DFT results

Within DFT-LDA, UCdO$_4$ (R$\bar{3}$m) is found to have an effective mass of electrons of 3.86 m₀.
Within hybrid DFT (HSE06), Cs3KAg2As2 (Pm) is found to have a theoretical E$_{gap}$ of 1.52 eV.
Cs$_2$MnF$_6$ (P$\bar{3}$m1) ((0001) biaxial strain, ε = -2%) was studied in DFT (PBEsol), where its (0001) out-of-plane strain equals 2.174 %.
AgHg2InSe4 (Ama2) was studied in PET-MAD-S 1.6 (machine-learned potential), where its bulk modulus B equals 47 GPa.
Lu$_6$ZnAl$_5$ (Cmmm) was studied in PET-OMat-S (machine-learned potential), where its ΔH$_f$ equals -0.37 eV per atom.
beta-B2O3 (Cmc21) was studied in DFT (PBEsol), where its ΔH$_f$ equals -2.49 eV per atom. Experimentally, B2O3 (hexagonal, P3121) has a formation enthalpy of -1273.5 kJ/mol (298 K).
Y$_4$Ag$_3$Hg (P4/mmm) was studied in hybrid DFT (HSE06), where its density of electronic states g(E) within roughly 0.2 eV on either side of the Fermi level equals 0.517 states/eV per atom.
Within DFT (PBEsol), Hf$_3$ZrO$_8$ (P$\bar{4}$m2) (under biaxial strain of -3% in the (110) plane, other dimensions fixed) is found to have an avg. NN distance r$_{NN}$ of 2.059 Å, a shortest Zr–neighbor distance in the first coordination shell of 2.067 Å and a first-shell Zr bond distance (max.) of 2.067 Å.
Within PET-MAD-S 1.6 (machine-learned potential), ZnCuAg$_3$ (Cm) is found to have a polycrystalline shear modulus in the Voigt-Reuss-Hill approximation of 28.21 GPa, an aggregate Young's modulus Y (VRH) of 77.10 GPa, a Voigt-Reuss-Hill Poisson ratio ν$_{VRH}$ of 0.367, a longitudinal acoustic velocity (polycrystalline average) of 3.717 km/s, a speed of sound (shear waves, polycrystal) of 1.706 km/s and a Debye characteristic temperature from elastic data of 229.5 K.
PdNi6Ge4 (P3m1) was studied in DFT (r2SCAN), where its average volume per atom equals 12.9 Å³/atom.
CaY$_3$Al$_8$ (R3m) was studied in WC (remark: doubtful: it includes the strain energy of another functional's geometry), where its ΔH$_f$ equals -0.51 eV per atom.
UIrGa5 (P4/mmm) (+1.5% uniaxial strain along [100]) was studied in DFT (PBEsol) (remark: without LO-TO splitting), where its highest-frequency Γ mode without LO–TO splitting equals 250 1/cm.